Computed values

OH-terminated a-MoO₃ (4.1 OH/nm²) as a model for molybdenum native oxide, reaction [C6H6N]* + MoCl5 → Cl* + [C6H6N]MoCl4 at a full inhibitor layer of aniline (bound by aniline + OH* → C6H6N* + H2O; 2.7 per nm²), less one molecule per cell,, 1.46 nm² surface unit cell by optB88-vdW//r2SCAN+rVV10 (remark: not checked against measurements; one patch of a glass that a learned potential made) -> reaction energy (from the separated reactants to the separated products) 0.11 eV
dissociative ionization of gaseous SrO by electron impact to form Sr⁺ + O + 2 e⁻ by ωB97M-V//ωB97X-D3(BJ) (remark: not checked against measurements) -> thermochemical threshold energy at 0 K 9.77 eV
gas-phase dissociative electron attachment e⁻ + GaH3(PMe3) → GaH2(PMe3) + H⁻ by ωB97M-V//ωB97X-D3(BJ) (remark: not checked against measurements) -> thermochemical threshold energy at 0 K 2.69 eV
cyclo[C(CHCH₂)CHCH(O)CHCHCH]_ads → cyclo[C(CCH₂)CHCH(O)CHCHCH]_ads + H_ads at the molybdenum (111) surface by harmonic transition-state theory on RPBE//rev-vdW-DF2 -> log10 of the forward rate constant in s⁻¹ (200 °C) 5.6, log10 of the forward rate constant in s⁻¹ (300 °C) 6.9, log10 of the forward rate constant in s⁻¹ (400 °C) 7.9, log10 of the backward rate constant in s⁻¹ (300 °C, per site at unit coverages) 6.8
Ge-doped tetragonal ZrO₂ (P42/nmc) with 6.25% of the cation sites substituted, in-plane cell vectors of the polar phase's (111) plane scaled by -1% biaxial strain, own orientation of lowest energy, one special quasi-random Zr₃₀Ge₂O₆₄ cell by GGA-PBEsol (remark: the same calculation in r2SCAN+rVV10 missed its lab check) -> energy relative to the polar Pca21 film -20.5 meV per formula unit
bond scission in a free W(C₆H₆) molecule yielding W and C₆H₆ by B2GP-PLYP-D3(BJ)//ωB97X-D3(BJ) (remark: not checked against measurements; a ground state's spin is unsure) -> bond dissociation energy at 0 K 2.48 eV
the gas-phase dissociative electron attachment e⁻ + BF2Br → BFBr + F⁻ by r2SCAN-D4//ωB97X-D3(BJ) (remark: not checked against measurements) -> thermochemical threshold energy at 0 K 3.71 eV
aqueous Si(OH)₃-C(SiH₃)₃ + OH⁻ reaction (Si-C bond broken, SiC or SiCO cluster model), extra explicit waters: 3, etchant: 1 M, mechanism: associative by ωB97M-V/SMD//B3LYP-D4 (remark: this method missed its lab check) -> Gibbs energy barrier at 25 °C (largest rise from the reactants or any minimum reached first) 63.4 kJ/mol, log10 of the Eyring rate per bond in s⁻¹ (25 °C, 1 mol/L of etchant) 1.7, log10 of the second-order Eyring rate constant per bond in L mol⁻¹ s⁻¹ (25 °C, dilute limit) 5.1